With r2SCAN, we obtain for an O atom (bonded to 1 Ga and 2 Zn at 1.88 to 2.01 Å) in amorphous InGaZnO4 of low density (5.24 g/cm³) (defect-free, quenched sample 2) (remark: such values missed their lab check; a learned potential made the glass) a ¹⁷O quadrupole coupling C_Q (eQV_zz/h) of 3.17 MHz and an asymmetry parameter of the nuclear quadrupole interaction of 0.41.